Computed values

amorphous HfO2 surface at a coverage of 6.7 OH per nm², Zr atom (in C9H17N2Zr; bonded to 2 N and 5 C, and to 2 O of the surface) of the adsorbed product of the step O-H* + ZrCp(NMe2)3 → O-Zr(C5H5)(NMe2)2* + HNMe2, coverage 0.84 per nm² by r2SCAN+rVV10 (remark: one small patch, and a learned potential made the glass; the product may have lower forms) -> smallest bonded Zr–N distance 2.10 Å, longest Zr–N bond length 2.27 Å, smallest bonded Zr–C distance 2.62 Å, longest Zr–C bond length 2.63 Å, minimum adsorbate–substrate bond length d(Zr–O) 1.90 Å, length of the longest bond from zirconium to surface oxygen 2.43 Å